[DFT-PBE] PbTiO3 (lead titanium oxide) in Amm2, #38, (001) in-plane biaxial strain of +2%, no out-of-plane cell relaxation: average nearest-neighbor distance ⟨dNN⟩ = 1.983 Å, shortest bond length from Ti to its first coordination sphere = 1.828 Å, largest Ti–ligand distance in the first coordination shell = 2.023 Å
[DFT-PBEsol] niobium tungsten sulfide (NbWS4), nanosheet, fixed NbWSe4 cell: average nearest-neighbor distance ⟨dNN⟩ = 2.432 Å, vertical height h between the lowest and highest atoms = 3.046 Å, average nearest-neighbor distance at the 3-coordinate S site = 2.454 Å
[DFT-PBEsol] GeSi2N4 in Imma, +2.4% uniaxial strain along [100], other dimensions held: average nearest-neighbor distance ⟨dNN⟩ = 1.842 Å, shortest bond length from Si to its first coordination sphere = 1.803 Å, largest Si–ligand distance in the first coordination shell = 1.937 Å
[DFT-PBEsol] mercury aluminum gallium sulfide (HgAlGaS4) in P2, #3, strained +3% in shear between [010] and [100]: average nearest-neighbor distance ⟨dNN⟩ = 2.307 Å, shortest bond length from Hg to its first coordination sphere = 2.532 Å, largest Hg–ligand distance in the first coordination shell = 2.551 Å
[DFT-PBEsol] lithium lanthanum lead silicide (Li2La2PbSi2) in Cmc2_1, #36, fixed Li2La2Si2Ge cell: average nearest-neighbor distance ⟨dNN⟩ = 2.665 Å, average nearest-neighbor distance at the 3-coordinate Pb site = 2.601 Å
[DFT (LDA)] AlCu in P-6m2, +2.4% biaxial strain in the (0001) plane, other dimensions held: average nearest-neighbor distance ⟨dNN⟩ = 2.566 Å, shortest bond length from Al to its first coordination sphere = 2.566 Å, largest Al–ligand distance in the first coordination shell = 2.797 Å
[DFT-PBE] TaInPCl, nanosheet, +3% in-plane biaxial strain: average nearest-neighbor distance ⟨dNN⟩ = 2.549 Å, vertical height h between the lowest and highest atoms = 5.853 Å, shortest bond length from P to its first coordination sphere = 2.481 Å, largest P–ligand distance in the first coordination shell = 2.638 Å
[rev-vdW-DF2] nickel tin sulfide (NiSnS3) in R3m, #160, strained +2.25% in shear between [1-100] and [11-20]: average nearest-neighbor distance ⟨dNN⟩ = 2.415 Å, shortest bond length from S to its first coordination sphere = 2.316 Å, largest S–ligand distance in the first coordination shell = 2.568 Å
[DFT-PBEsol] tin titanium selenide (SnTiSe4), nanosheet: average nearest-neighbor distance ⟨dNN⟩ = 2.583 Å, vertical height h between the lowest and highest atoms = 3.149 Å, a-axis lattice constant = 3.578 Å, b = 6.523 Å, average nearest-neighbor distance at the 6-coordinate Sn site = 2.702 Å
[rev-vdW-DF2] WMoP2I2 in P-6m2, #187, fixed WMoAs2I2 cell: average nearest-neighbor distance ⟨dNN⟩ = 2.640 Å, average nearest-neighbor distance at the 3-coordinate P site = 2.454 Å
[DFT-PBE] Co3NiSi8 in C2/m, -3.6% uniaxial strain along [001], other dimensions held: average nearest-neighbor distance ⟨dNN⟩ = 2.282 Å, shortest bond length from Ni to its first coordination sphere = 2.312 Å, largest Ni–ligand distance in the first coordination shell = 2.333 Å
[DFT-PBE] hexagonal caesium magnesium chloride, (0001) in-plane biaxial strain of +1%, no out-of-plane cell relaxation: average nearest-neighbor distance ⟨dNN⟩ = 2.770 Å, shortest bond length from Cs to its first coordination sphere = 3.766 Å, largest Cs–ligand distance in the first coordination shell = 3.923 Å
[DFT-r2SCAN] PbZnSnSe4 in I-4, +2% uniaxial strain along [001], other dimensions held: average nearest-neighbor distance ⟨dNN⟩ = 2.571 Å, shortest bond length from Zn to its first coordination sphere = 2.493 Å, largest Zn–ligand distance in the first coordination shell = 2.493 Å
[DFT-PBEsol] α-tungstic oxide in P4/nmm, #129 (remark: doubtful): average nearest-neighbor distance ⟨dNN⟩ = 1.837 Å, shortest bond length from W to its first coordination sphere = 1.772 Å, largest W–ligand distance in the first coordination shell = 2.142 Å
[DFT-PBE] cubic strontium titanium oxide in Pm-3m, #221, (111) in-plane biaxial strain of +2%, no out-of-plane cell relaxation: average nearest-neighbor distance ⟨dNN⟩ = 2.159 Å, shortest bond length from Ti to its first coordination sphere = 1.997 Å, largest Ti–ligand distance in the first coordination shell = 1.997 Å
[DFT-PBEsol] Hf3NbN4 in C2/m, +2.4% biaxial strain in the (010) plane, other dimensions held: average nearest-neighbor distance ⟨dNN⟩ = 2.246 Å, shortest bond length from N to its first coordination sphere = 2.234 Å, largest N–ligand distance in the first coordination shell = 2.349 Å
[DFT-PBE] Hf3Si3N8 in Imm2, #44, fixed Ge3Si3N8 cell: average nearest-neighbor distance ⟨dNN⟩ = 1.803 Å, first-shell ⟨d⟩ at the Hf site = 2.022 Å
[DFT-PBEsol] Sb6STe8, sheet, +2.4% biaxial strain in its plane: average nearest-neighbor distance ⟨dNN⟩ = 2.995 Å, vertical height h between the lowest and highest atoms = 7.088 Å, shortest bond length from Sb to its first coordination sphere = 2.948 Å, largest Sb–ligand distance in the first coordination shell = 3.137 Å
[DFT-PBE] molybdenum platinum nickel silicide (MoPt2Ni2Si4) in P3m1, #156, fixed CoPt2Ni2Si4 cell: average nearest-neighbor distance ⟨dNN⟩ = 2.350 Å, average nearest-neighbor distance at the 8-coordinate Mo site = 2.522 Å
[DFT-PBE] BaSr2MgGe2O8 in P-3m1, #164, fixed BaSr2MgSi2O8 cell: average nearest-neighbor distance ⟨dNN⟩ = 1.927 Å, average nearest-neighbor distance at the 4-coordinate Ge site = 1.758 Å
[DFT-PBE] TiSiO4 (titanium orthosilicate) in P2, #3, (001) in-plane biaxial strain of +3.6%, no out-of-plane cell relaxation: average nearest-neighbor distance ⟨dNN⟩ = 1.704 Å, shortest bond length from Ti to its first coordination sphere = 1.835 Å, largest Ti–ligand distance in the first coordination shell = 1.863 Å
[DFT-PBEsol] Ta2O5 (tantalum(V) oxide) in Pmmn, #59, (001) in-plane biaxial strain of +2.4%, no out-of-plane cell relaxation: average nearest-neighbor distance ⟨dNN⟩ = 1.964 Å, shortest bond length from Ta to its first coordination sphere = 1.932 Å, largest Ta–ligand distance in the first coordination shell = 2.248 Å
[DFT-PBEsol] Sc3Al2N5 in R-3m, +3% shear strain between [1-100] and [0001]: average nearest-neighbor distance ⟨dNN⟩ = 2.104 Å, shortest bond length from Al to its first coordination sphere = 2.056 Å, largest Al–ligand distance in the first coordination shell = 2.117 Å
[DFT-PBE] molybdenum ruthenium nickel silicide (Mo3RuNi2Si3) in P3m1, #156, (0001) in-plane biaxial strain of +1%, no out-of-plane cell relaxation: average nearest-neighbor distance ⟨dNN⟩ = 2.421 Å, shortest bond length from Ru to its first coordination sphere = 2.449 Å, largest Ru–ligand distance in the first coordination shell = 2.571 Å